Calculated properties

Compound  Symmetry  Functional  Electron effective mass m* [m0]
CuInSiTe$_4$  I$\bar{4}$, tetragonal  LDA  0.43
Lu$_3$AuO$_6$  P$\bar{1}$, triclinic  N12  1.70
CdZn$_3$O$_4$  R$\bar{3}$m, rhombohedral  LDA  0.15
BaSrTe2O8  R-3  HISS+SOC  0.50